compound; space group; functional; remark; formation energy from the elements [eV per atom]
Cs2HfCl5I; I4mm; LDA; doubtful: it includes the strain energy of another functional's geometry; -2.1
Pd3TiZr2GeSi2; Imm2, No. 44; r²SCAN; -; -0.8